Ta$_4$Co$_5$IrAl$_6$ (space group Fmm2) / SOGGA / net magnetization: 0.15 μ_B/atom